First-principles data

Formula; Symmetry; Functional; Remark; Alloy formation enthalpy from the Pmm2 parent compounds Pb₂ZrSnO₆ and Pb₂HfSnO₆ [meV atom⁻¹]
Pb₄HfZrSn₂O₁₂; Amm2; PBE; doubtful: the cell and its end members may not have kept one structure; 0.116